First-principles data

With DD-RSH-CAM, we obtain for V_{Mg}× in lithium magnesium manganese fluoride (Li₂MgMnF₆) [No. 146] (40-atom cell) (remark: doubtful) a calculated largest Eg near the Fermi energy of 4.014 eV.

Calculations on Zn₃Cd₃Te₂S₂Se₂ [No. 8] with DFT-PBEsol yield a formation enthalpy of -0.54 eV atom⁻¹.

With MS-PBEl, we obtain for barium ruthenium oxide (BaRuO₃) [No. 74] a density of states N(E) averaged over approximately EF ± 0.4 eV of 0.366 states/eV per atom, a spin polarization around the Fermi energy of -27.51 % and a largest local magnetic moment (spin contribution) of 1.287 μB.

Calculations on Cᵢ× in Ti₄SbN₂S [No. 187] (32-atom cell, from the pure elements) with DFT-PBEsol yield a formation enthalpy of 3.39 eV.

Calculations on SnGeTe₃ [No. 162] with hybrid DFT (HSE06) (remark: doubtful: it includes the strain energy of another functional's geometry) yield a formation enthalpy of -0.15 eV atom⁻¹.

Calculations on CrMnAl intermetallic [No. 107] with hybrid DFT (HSE06) yield a density of states N(E) averaged over approximately EF ± 0.2 eV of 0.409 states/eV per atom and a Fermi velocity averaged over the Fermi surface of 4.168 10⁵ m/s.

With PBEsol+DMFT, we obtain for the (101̄0) facet of Nb₂RhAl₃ intermetallic [No. 194] (9.0 Å film) a max. long-lived d moment (PM state) of 0.148 μB, a largest instantaneous d-shell moment m_inst of 1.771 μB and a quasiparticle mass renormalization of 1.103.

With PBEsol+DMFT, we obtain for Mo substituting for Fe in FeB [Cmcm] (1 in 12) a max. long-lived d moment (PM state) of 1.139 μB and a largest instantaneous d-shell moment m_inst of 1.994 μB.

Calculations on Te_{As} in BiAsSe [No. 62] (1 in 8) with MS1 yield a density of states N(E) averaged over approximately EF ± 0.4 eV of 0.193 states/eV per atom.

Calculations on Ba substituting for Cs (18-fold site) in Cs2PdBi2 [C2/c] (1 in 12) with DFT (r2SCAN) yield a unit cell dimension a of 7.573 Å, a lattice constant b of 15.76 Å, a unit cell dimension c of 6.851 Å, an average nearest-neighbor distance at the 18-coordinate dopant site of 4.370 Å and a volume change per atom of -2.142 %.

With DFT (LDA), we obtain for lithium thallium zinc selenide (LiTlZnSe₂) [No. 156] (remark: doubtful: it includes the strain energy of another functional's geometry) a formation enthalpy of -0.69 eV atom⁻¹.

Calculations on the (110) surface of TaPt2 [I4/mmm] (9.5 Å film) with DFT (r2SCAN) yield a vacuum work function of 4.95 eV.